α-cristobalite SiO2(101) with 4.9 single silanols per nm², surface O atom (bonded to H and Si, and to Hf of the adsorbate; level with the adsorbate-free surface's top heavy atom) beside the adsorbed product of the step O-Hf(NEtMe)3* + NH3 → O-Hf(NH2)(NEtMe)2* + HNEtMe (earlier: Hf(NEtMe)4 binds at O-H and loses NEtMe as HNEtMe), coverage 0.61 per nm² | r2SCAN ΔSCF on r2SCAN+rVV10 geometries (remark: its lab check passed, but had no case like this; the product may have lower forms) | O 1s binding energy (referenced to the vacuum level of the adsorbate-free surface, calibrated to one measured line): 538.97 eV | oxygen 1s core-electron binding energy shift (ΔCEBE) from the same level in the substrate: 0.99 eV | initial-state component of the O 1s binding energy shift with respect to the substrate line: 0.84 eV | final-state (screening) contribution to the O 1s binding energy shift from the substrate line: 0.15 eV